Calculated properties

- rhombohedral TiW3S6Se2 in No. 166: PBEsol+DMFT largest lasting moment of a d shell in the paramagnet 0.111 μB, largest instantaneous moment of a d shell 1.502 μB, mass enhancement of the quasiparticles 1.031
- hexagonal Y8Pd in No. 189: SevenNet-l3i5 (machine-learned potential) shear modulus (Hill average) 12.42 GPa, Young's modulus (Hill average) 34.08 GPa, elastic constant C11 60.06 GPa, elastic constant C12 36.52 GPa, elastic constant C13 35.97 GPa, elastic constant C33 63.63 GPa
- B20 PtAl: r²SCAN+SOC volume 14.5 Å³ per atom
- orthorhombic CBrN in No. 59: HSE06+D3 volume 24.0 Å³ per atom
- monoclinic Cr2TiVN4 in No. 8, with the lattice vectors of Cr2TiNbN4: DFT (PBEsol) mean distance to the nearest neighbour 2.049 Å, mean distance from the V site to its 6 nearest neighbours 2.098 Å
- LaAu2Li2 in I4/mmm, -0.8% biaxial strain in the (001) plane: HISS+SOC volume 21.3 Å³ per atom
- triclinic TaVZr2Se8 in No. 2: SCAN+rVV10 (remark: doubtful: it includes the strain energy of another functional's geometry) formation energy -1.14 eV per atom
- tetragonal TbYIn2Al4 in No. 123: r2SCAN meta-GGA formation energy -0.45 eV per atom
- orthorhombic Co7Cu in No. 44: DFT (PBEsol) (remark: doubtful: the average over energy may be far from the value at the Fermi level itself, and can even change the other way) density of states within about 0.2 eV of the Fermi level 0.923 states/eV per atom
- cubic MnFe2Si in No. 225, -1% biaxial strain parallel to (001): r2SCAN meta-GGA density of states within about 0.2 eV of the Fermi level 0.923 states/eV per atom, mean Fermi velocity 3.012 10⁵ m/s, spin polarisation near the Fermi level -31.25 %, largest spin moment on one atom 2.546 μB
- Sr4In3Al in Pmm2: DFT-LDA volume 31.6 Å³ per atom
- tetragonal MgSnBi2 in No. 123: DFT-LDA formation energy -0.03 eV per atom
- cubic Fe3Pt in No. 223, ferromagnetic alignment: r2SCAN meta-GGA density of states within about 0.2 eV of the Fermi level 0.546 states/eV per atom, spin polarisation near the Fermi level -52.59 %, largest spin moment on one atom 3.049 μB; vs experimental value: Fe3Pt (Cu3Au type, Pm-3m): ordered moment = 2.7 μB (for Fe, 4.2 K, atomically ordered)
- K2Sn2O5 in C2/m: DFT-LDA (remark: doubtful) hole mass (harmonic mean over directions) 3.958 m_e
- Sr2Au10AlGa in P-4m2, -2% uniaxial strain along [001]: PET-OMat-S (machine-learned potential) volume 20.2 Å³ per atom
- rhombohedral AuSbO2 in No. 166, (0001)-plane biaxial strain: -3%, cell clamped out of plane: AM05 computed band gap 0.00 eV